The F(S) defect in Cu3AsS4 (space group P-43m) (1 in 16) was studied in HSE (remark: doubtful: the average over energy may be far from the value at the Fermi level itself, and can even change the other way), where its density of states within about 0.4 eV of the Fermi energy equals 0.233 states/eV per atom. Within HSE, the H(i)^{0} defect in Ba6PdN (space group C2/m) (32-atom cell) is found to have a density of states within about 0.4 eV of the Fermi energy of 0.764 states/eV per atom. Within GGA-PBEsol, the Ir(Si)^{0} defect in SrIr2Si2 (space group I4/mmm) (45-atom cell) is found to have a density of states within about 0.4 eV of the Fermi energy of 0.371 states/eV per atom. Mn3Fe6Pt2Pd (space group Pmm2) was studied in GGA-PBEsol, where its density of states within about 0.4 eV of the Fermi energy equals 0.997 states/eV per atom, its DOS spin polarization near EF equals 0.66 % and its highest spin moment of any atom equals 3.248 μB. Within r²SCAN, the V(In)^{0} defect in InAlNSb (space group P3m1) (36-atom cell) is found to have a density of states within about 0.4 eV of the Fermi energy of 0.181 states/eV per atom. Within DFT-LDA, Au3Ag3Al2 (space group P-62m) is found to have a density of states within about 0.4 eV of the Fermi energy of 0.220 states/eV per atom. The V(Mn)^{0} defect (site 3 of 4) in Mn7InN2 (space group P4/mmm) (40-atom cell) was studied in r²SCAN, where its density of states within about 0.4 eV of the Fermi energy equals 0.537 states/eV per atom, its DOS spin polarization near EF equals -49.96 %, its net spin magnetisation per cell equals 93.61 μB and its highest spin moment of any atom equals 3.779 μB. CaPt3PdB (space group P6/mmm) was studied in r²SCAN, where its density of states within about 0.4 eV of the Fermi energy equals 0.406 states/eV per atom.